Computed values

PBE predicts that Ruddlesden–Popper Sr3Ti2O7 (-2.4% strain applied along the [110] axis) has an electron effective mass m* of 0.60 m_e. PBE+rVV10L predicts that ordered CdS0.5Se0.5 (P-4m2) (under biaxial strain of -2.4% in the (001) plane) has an electron effective mass m* of 0.08 m_e. r²SCAN+rVV10 predicts that Sc4InBAs6 (P3m1) (remark: doubtful: the gap is so narrow that the bands may be inverted) has an electron effective mass m* of 0.43 m_e. LDA gives ordered Si0.5Ge2.5N4 (Pm) (+1.5% equibiaxial strain in (010), other strain components zero) an electron effective mass m* of 0.30 m_e.